* InAsSe (space group No. 62): a photovoltaic cell's simulation (drift-diffusion, with HSE06's gap and AMSET on r2SCAN's bands) cell efficiency under the laser at 638 nm 32.1 %, fill factor under the laser at 638 nm 80 %, short-circuit current per watt under the laser at 638 nm 510 mA/W, open-circuit voltage under the laser at 638 nm 0.79 V
* Sr2Sn (space group Pnma), light: 638, lifetime: 1, gap: G0W0, bands: semilocal: a photovoltaic cell's simulation (drift-diffusion, with G0W0's gap and AMSET on r2SCAN's bands) cell efficiency under the laser at 638 nm 13.5 %, open-circuit voltage under the laser at 638 nm 0.38 V, short-circuit current per watt under the laser at 638 nm 515 mA/W, fill factor under the laser at 638 nm 68 %
* half-Heusler TiPtSn (space group F-43m): a photovoltaic cell's simulation (drift-diffusion, with HSE06's gap and AMSET on r2SCAN's bands) cell efficiency under the laser at 638 nm 0.00 %
* Cd$_{4}$BeTe$_{5}$ (space group No. 82), light: 638, lifetime: 1, gap: G0W0, bands: semilocal: a photovoltaic cell's simulation (drift-diffusion, with G0W0's gap and AMSET on r2SCAN's bands) cell efficiency under the laser at 638 nm 0.00 %
* YGa$_{3}$S$_{6}$ (space group No. 148): a photovoltaic cell's simulation (drift-diffusion, with HSE06's gap and AMSET on r2SCAN's bands) cell efficiency under the laser at 638 nm 0.00 %
* CuMg2InSe4 (space group I-42m), light: 638, lifetime: 1, gap: HSE06, bands: semilocal: a photovoltaic cell's simulation (drift-diffusion, with HSE06's gap and AMSET on r2SCAN's bands) cell efficiency under the laser at 638 nm 51.8 %, open-circuit voltage under the laser at 638 nm 1.38 V, short-circuit current per watt under the laser at 638 nm 490 mA/W, fill factor under the laser at 638 nm 76 %